Calculated properties

a-In–Ga–Zn–O with cation ratio In:Ga:Zn = 5:1:3, Zn atom (with a share of the trapped electrons; neighbours O at 2.00, 2.05 and 2.46 Å; nearest metal Zn at 2.51 Å; 1.84 Å from the defect) at an O vacancy (charge 0; the missing O was bonded to 2 In and 2 Zn; nearest metals Zn at 1.7 Å, Zn at 1.8 Å, In at 2.4 Å, In at 2.7 Å and Zn at 2.7 Å) by r2SCAN (remark: such values missed their lab check; a learned potential made the glass) → quadrupole coupling C_Q of ⁶⁷Zn 30.5 MHz, field-gradient asymmetry η 0.61